First-principles data

According to r2SCAN, Mg3RhIn3 (P63/mmc) has an incompressibility of 54 GPa. According to r2SCAN, Ag6InGa8 (R-3) has an incompressibility of 72 GPa. At the r2SCAN level, DyCoIn5 (P4/mmm) shows an incompressibility of 78 GPa. At the r2SCAN level, SrVTeO6 (P312) shows an incompressibility of 104 GPa.